YScInN₃ (space group P3m1, No. 156); GGA-PBEsol; formation enthalpy -1.23 eV/atom